{"formula": "low-density a-InGaZnO₄ (ρ = 5.53 g/cm³)", "case": "O atom (neighbours Ga at 1.85 Å (which has 5 O), Ga at 1.87 Å (4 O), In at 2.19 Å (5 O)), defect-free quenched configuration #5", "xc": "r2SCAN ΔSCF", "remark": "not checked against measurements; a learned potential made the glass", "O 1s binding energy relative to the average for oxygen in the defect-free film [eV]": -0.19}